DFT results

## P63/mmc K3As(10-11) covered by P4/mmm TiAlN2(001) [rock salt (100)]
r²SCAN+rVV10 results
remark: this method failed a lab check: work of separation
interface separation energy: 0.53 J/m^2

## P63/mmc MoS2(0001) covered by Fm-3m ZrO2(111)
r²SCAN+rVV10 results
interface separation energy: 0.36 J/m^2
shortest interfacial contact distance: 3.02 Å
interface dipole (ID): -0.02 eV

## F-43m CdS(100) covered by Cmcm SnSe(010)
r²SCAN+rVV10 results
interface separation energy: 0.50 J/m^2
shortest interfacial contact distance: 2.85 Å
interface dipole (ID): -0.50 eV

## Pnma BiF3(101) covered by R-3c Ba3W2O9(11-23)
r²SCAN+rVV10 results
interface separation energy: 0.83 J/m^2
shortest interfacial contact distance: 2.12 Å
interface dipole (ID): -0.38 eV

## Cmcm TlI(111) covered by Cmcm TiSi2(001)
r²SCAN+rVV10 results
remark: this method failed a lab check: work of separation
interface separation energy: 0.63 J/m^2

## P-4m2 Si3Ge(210) [diamond structure (310)] covered by Pnma Sr2Sn(001)
r²SCAN+rVV10 results
interface separation energy: 1.77 J/m^2
shortest interfacial contact distance: 2.79 Å
interface dipole (ID): -2.37 eV

## P-6m2 MoP(10-10) on P42/mnm FeF2(001)
r²SCAN+rVV10 results
remark: this method failed a lab check: work of separation
interface separation energy: 1.52 J/m^2

## Sb(0001) coating on rock salt-type MgO(001)
r²SCAN+rVV10 results
remark: this method failed a lab check: a work of adhesion's change between two substrates
work of interfacial separation per unit area: 0.32 J/m^2
Wad (capped at 2γ_metal): 0.32 J/m^2
contact angle: 86 degrees